| crystal | space group | system | theory | result |
|---|---|---|---|---|
| orthorhombic CaFeO3(0 1 0) surface | - | sites: 1 | RPA, on RPBE's structures | E_ads(H) from the RPA -1.77 eV |
| chalcopyrite CdSiAs2(1 1 0) surface | - | sites: 1 | the study of adsorption in the RPA (on RPBE's orbitals and r²SCAN's structures) | E_ads(H) from the RPA 0.08 eV |
| Nb3Pd(0 0 1) surface | Cmmm, no. 65 | - | RPA, on RPBE's structures | E_ads(H) from the RPA -0.84 eV; ΔE_ads of CO at the RPA level -1.93 eV; adsorption energy difference (H minus CO) in the random phase approximation 1.09 eV |
| CuNi2O4(1 0 0) surface | Fd-3m, no. 227 | sites: 1 | RPA, on RPBE's structures | E_ads(H) from the RPA -1.30 eV; ΔE_ads of OOH at the RPA level 3.70 eV; adsorption energy difference (H minus OOH) in the random phase approximation -4.99 eV |
| Sc3TiN4(2 0 1) surface | Cmmm, no. 65 | sites: 1 | RPA, on RPBE's structures | E_ads(H) from the RPA 0.44 eV; E_ads(N) from the RPA 1.35 eV; hydrogen adsorption energy minus nitrogen adsorption energy within the random-phase approximation (RPA) -0.91 eV |
| CaPd2As2(1 1 6) surface | I4/mmm, no. 139 | - | RPA, on RPBE's structures | E_ads(H) from the RPA 0.25 eV |
| Sr2IrSi(0001) surface | R3m, no. 160 | sites: 1 | RPA, on RPBE's structures | E_ads(H) from the RPA -0.64 eV; ΔE_ads of CO at the RPA level -0.55 eV; adsorption energy difference (H minus CO) in the random phase approximation -0.09 eV |
| rutile-type IrO2(1 1 0) surface | - | - | RPA, on RPBE's structures | E_ads(H) from the RPA -1.32 eV |
| monoclinic Cu2GeS3(0 1 0) surface | - | sites: 1 | RPA, on RPBE's structures | E_ads(H) from the RPA -0.02 eV |
| Ta3GaC2(0001) surface | P63/mmc, no. 194 | sites: 1 | RPA, on RPBE's structures | E_ads(H) from the RPA -1.30 eV |
| Cu3AsTe4(1 1 0) surface | P-43m, no. 215 | sites: 1 | RPA, on RPBE's structures | E_ads(H) from the RPA 0.09 eV |
| hcp Zr(0001) surface | - | sites: 1 | RPA, on RPBE's structures | E_ads(H) from the RPA -1.08 eV |
| Pd6BeSb2 | P-62m | (10-10) surface, sites: 1 | RPA, on RPBE's structures | E_ads(H) from the RPA -0.32 eV; E_ads(S) from the RPA -1.10 eV; hydrogen adsorption energy minus sulfur adsorption energy within the random-phase approximation (RPA) 0.77 eV |
| L12 ZrPt3(1 1 1) surface | Pm-3m, no. 221 | - | RPA, on RPBE's structures | E_ads(H) from the RPA -0.62 eV; ΔE_ads of CO at the RPA level -1.17 eV; adsorption energy difference (H minus CO) in the random phase approximation 0.55 eV |
| Pd4AgGa(1 1 -2) surface | C2/m, no. 12 | - | RPA, on RPBE's structures | E_ads(H) from the RPA -0.26 eV; ΔE_ads of CO at the RPA level -0.96 eV; adsorption energy difference (H minus CO) in the random phase approximation 0.70 eV |
| GdPd3 | Pm-3m | (111) surface | RPA, on RPBE's structures | E_ads(H) from the RPA -0.77 eV |
| Pd7Ag(1 1 1) surface | Fm-3m, no. 225 | - | RPA, on RPBE's structures | E_ads(H) from the RPA -0.56 eV; ΔE_ads of CO at the RPA level -1.52 eV; adsorption energy difference (H minus CO) in the random phase approximation 0.96 eV |
| Ba2Ni2Rh(0001) surface | R-3m, no. 166 | - | RPA, on RPBE's structures | E_ads(H) from the RPA -0.58 eV |
| Cr3AlC2(0001) surface | P63/mmc, no. 194 | sites: 1 | RPA, on RPBE's structures | E_ads(H) from the RPA -0.79 eV |
| Tb2NiRh2(0 1 0) surface | Cmce, no. 64 | - | RPA, on RPBE's structures | E_ads(H) from the RPA -0.95 eV |
| LiRh2Zn3(0 1 0) surface | Cmmm, no. 65 | - | RPA, on RPBE's structures | E_ads(H) from the RPA -0.58 eV; ΔE_ads of CO at the RPA level -1.30 eV; adsorption energy difference (H minus CO) in the random phase approximation 0.72 eV |
| B2 ScCu | Pm-3m | (110) surface, sites: 1 | RPA, on RPBE's structures | E_ads(H) from the RPA -0.79 eV; E_ads(N) from the RPA -2.14 eV; hydrogen adsorption energy minus nitrogen adsorption energy within the random-phase approximation (RPA) 1.34 eV |
| TbCu2Al3(0001) surface | P6/mmm, no. 191 | sites: 1 | RPA, on RPBE's structures | E_ads(H) from the RPA -0.60 eV |
| Pd4Au3Pb(0 0 1) surface | I4/mmm, no. 139 | - | RPA, on RPBE's structures | E_ads(H) from the RPA -0.38 eV; ΔE_ads of CO at the RPA level -1.07 eV; adsorption energy difference (H minus CO) in the random phase approximation 0.69 eV |
| PmPd2Au4 | I4/mmm | (110) surface | RPA, on RPBE's structures | E_ads(H) from the RPA -0.11 eV; ΔE_ads of CO at the RPA level -0.82 eV; adsorption energy difference (H minus CO) in the random phase approximation 0.71 eV |
| PdPb2 | I4/mcm | (110) surface | RPA, on RPBE's structures | E_ads(H) from the RPA 0.20 eV; ΔE_ads of CO at the RPA level -0.25 eV; adsorption energy difference (H minus CO) in the random phase approximation 0.44 eV |
| Ta5Al3C(10-10) surface | P63/mcm, no. 193 | sites: 1 | RPA, on RPBE's structures | E_ads(H) from the RPA -0.80 eV |
| MgNiSi2(1 1 -2) surface | P21/m, no. 11 | sites: 1 | RPA, on RPBE's structures | E_ads(H) from the RPA -0.42 eV |
| Ba2CaO3(11-20) surface | P-3m1, no. 164 | sites: 1 | the study of adsorption in the RPA (on RPBE's orbitals and r²SCAN's structures) | E_ads(H) from the RPA -0.30 eV |
| ScRuSi | P-62m | (10-11) surface, sites: 1 | RPA, on RPBE's structures | E_ads(H) from the RPA -0.96 eV |
| Ta2Mo3 | I4/mmm | (001) surface, sites: 1 | RPA, on RPBE's structures | E_ads(H) from the RPA -0.78 eV |
| Li2Ag2Ge(01-12) surface | R-3m, no. 166 | sites: 1 | RPA, on RPBE's structures | E_ads(H) from the RPA -0.04 eV; ΔE_ads of CH3 at the RPA level 0.76 eV; adsorption energy difference (H minus CH3) in the random phase approximation -0.79 eV |